crystal  symmetry  case  functional  result
triclinic Cl6Na2TlV  P1, #1  -  r2SCAN+U+rVV10  electron effective mass at 8° from [101] 4.5 m0; electron effective mass at 22° from [10−1] 12 m0; electron effective mass at 24° from the normal to the ac plane 21 m0
tetragonal CdCs2O4Sn  I-4, #82  Mössbauer hyperfine parameters of 119Sn  r2SCAN  isomer shift at Sn nuclei (CaSnO3 or SnO2 standard) 0.60 mm/s; nuclear quadrupole splitting of Sn -0.37 mm/s; electric field gradient (EFG) V_zz at tin nuclei 4.47 ×10²¹ V/m²; (V_xx − V_yy)/V_zz at the Sn site 0.00
orthorhombic Br4CaTl2  Pbam, #55  -  r2SCAN+rVV10  energy above hull (E_hull) 14 meV atom⁻¹; E_coh per atom 3.37 eV per atom; mass density 5.37 g/cm3; formation energy per atom including spin-orbit coupling -1.483 eV per atom
cubic CuHfMnZr  F-43m, #216  -  r2SCAN  C11 217 GPa; C12 119 GPa; C44 58.8 GPa
orthorhombic Br8CrLi5  Cmmm, #65  -  r2SCAN+U  electron density-of-states effective mass 3.7 m0; effective density of states in the conduction band at 300 K 1.8e+20 per cm³; E(next same-spin CB) − E(lowest CB) 0.05 eV; energy separation to the opposite-spin conduction band minimum 1.61 eV; effective mass (holes) 2.9 m0; hole density-of-states effective mass 4.5 m0
triclinic Cs2LiNbS4  P-1, #2  -  r2SCAN+rVV10  shear modulus G 9.3 GPa; modulus of elasticity in tension 24.1 GPa; ν 0.30; mass density 3.37 g/cm3; K 19.7 GPa; universal anisotropy index A^U 2.0
tetragonal Ga3La2Pt4Zn  P-4m2, #115  -  r2SCAN  electric field gradient (EFG) V_zz at lanthanum nuclei -4.17 ×10²¹ V/m²; (V_xx − V_yy)/V_zz at the La site 0.81; La quadrupolar coupling magnitude 20.8 MHz; La NQR frequency ν_NQR (highest line) 4.14 MHz; electric field gradient (EFG) V_zz at zinc nuclei 0.21 ×10²¹ V/m²; (V_xx − V_yy)/V_zz at the Zn site 0.00
Pd5Ag2Sb  I4/mmm  -  r2SCAN  mean atomic volume 16.1 Å^3/atom